Within DFT (r2SCAN), an In atom (bonded to 5 O; 3.52 Å from the defect) at an O vacancy (charge 0; the missing O was bonded to 1 In and 3 Zn; nearest metals Zn at 1.7 Å, Zn at 1.9 Å, In at 2.0 Å, Zn at 2.5 Å and Ga at 3.5 Å) in amorphous InGaZnO4 (remark: such values missed their lab check, which had only other elements; a learned potential made the glass; it may ionize in a larger cell) is found to have a ¹¹⁵In C_Q of 139 MHz and an asymmetry parameter of the nuclear quadrupole interaction of 0.68.